Simulation summary

Crystal, Space group, System, Method, Result, expt.
chalcopyrite CuAlTe2, -, "ε_[110] = -1.2%, uniaxial", PBE, cell parameter a 6.055 Å; unit-cell parameter c 12.19 Å; crystal density 5.140 g/cm3; average nearest-neighbor distance 2.609 Å; minimum first-shell distance around Al 2.656 Å; longest Al bond length in the first coordination shell 2.663 Å, "unstrained CuAlTe2 (chalcopyrite, I-42d): a = 5.96, c = 11.77 Å (298 K), density 5.5 g/cm³"
orthorhombic PbSi2Ge3, C222, +1.5% biaxial strain parallel to (010), PBE, cell parameter a 5.926 Å; unit-cell parameter b 17.32 Å; unit-cell parameter c 5.979 Å; crystal density 5.209 g/cm3; average nearest-neighbor distance 2.510 Å; minimum first-shell distance around Pb 2.708 Å, -